LDA run on RbLi2BiBr3Cl3 [P1, no. 1], -0.5% biaxial strain in the (100) plane finished: strain energy = 0.123 meV per atom, mean in-plane stress σ_∥ (positive = tensile) = -0.141 GPa
SevenNet-l3i5 (machine-learned potential) run on HfCoZn [Cmcm, no. 63], -0.75% uniaxial strain along [100] finished: strain energy = 0.326 meV per atom, uniaxial stress (+ tensile, − compressive) = -0.902 GPa
rev-vdW-DF2 run on SiTe [Cmc21], -1% biaxial strain in the (010) plane finished: strain energy = 1.528 meV per atom, mean in-plane stress σ_∥ (positive = tensile) = -0.883 GPa
PBEsol run on ordered In0.25Al0.75N [Amm2, no. 38], +3% biaxial strain in the (001) plane finished: strain energy = 13.53 meV per atom, mean in-plane stress σ_∥ (positive = tensile) = 6.034 GPa
PET-OMAD-S (machine-learned potential) run on ordered SnS0.25Te0.75 [R-3m, no. 166], +2% uniaxial strain along [11-20], other dimensions held finished: strain energy = 2.704 meV per atom, uniaxial stress (+ tensile, − compressive) = 1.450 GPa
PET-OMAD-S (machine-learned potential) run on ordered AlAs0.5Sb0.5 [P-4m2, no. 115], +2.4% biaxial strain in the (001) plane, other dimensions held finished: strain energy = 11.61 meV per atom, mean in-plane stress σ_∥ (positive = tensile) = 2.827 GPa
PET-OMat-S (machine-learned potential) run on WMnNiAl [F-43m, no. 216], +4.5% shear strain between [001] and [110] finished: strain energy = 8.462 meV per atom, shear stress τ = 4.688 GPa
LDA run on 2H-Si, +1.5% shear strain between [1-100] and [0001] finished: strain energy = 0.666 meV per atom, shear stress τ = 0.718 GPa
MEAM (force field) run on L12 MnNi3 [Pm-3m, no. 221], +2% uniaxial strain along [110] finished: strain energy = 2.554 meV per atom, uniaxial stress (+ tensile, − compressive) = 3.519 GPa
r2SCAN run on ε1-Cu3Ge [Pmmn], +1.5% biaxial strain in the (001) plane (remark: doubtful) finished: strain energy = 2.915 meV per atom
PET-OMat-S (machine-learned potential) run on SiSe2 [I-42d, no. 122], +1.2% biaxial strain in the (001) plane finished: strain energy = 0.422 meV per atom, mean in-plane stress σ_∥ (positive = tensile) = 0.206 GPa
PET-OMAD-S (machine-learned potential) run on ordered MgSe0.5Te0.5 [R-3m, no. 166], -2.4% biaxial strain in the (0001) plane, other dimensions held finished: strain energy = 11.27 meV per atom, mean in-plane stress σ_∥ (positive = tensile) = -3.455 GPa
rVV10 run on HfZrPtS6 [P3m1, no. 156], +2.25% biaxial strain in the (0001) plane, other dimensions held finished: strain energy = 12.00 meV per atom, mean in-plane stress σ_∥ (positive = tensile) = 3.765 GPa
r2SCAN run on AgCuGa2Te3S [Cm, no. 8], -1.5% biaxial strain in the (001) plane finished: strain energy = 2.492 meV per atom, mean in-plane stress σ_∥ (positive = tensile) = -1.020 GPa
PET-OMAD-S (machine-learned potential) run on PtAg3 [Pm-3m, no. 221], +3% uniaxial strain along [111] finished: strain energy = 7.094 meV per atom, uniaxial stress (+ tensile, − compressive) = 4.787 GPa
MACE-MPA-0 (machine-learned potential) run on TiGeSi2O8 [Immm, no. 71], +0.8% biaxial strain in the (001) plane finished: strain energy = 2.554 meV per atom, mean in-plane stress σ_∥ (positive = tensile) = 5.538 GPa